Computed values

BaCr2O5 (Pmmn) (+4.5% uniaxial strain along [001]) was studied in PBEsol+U, where its magnetic moment per atom equals 0.00 μ_B/atom.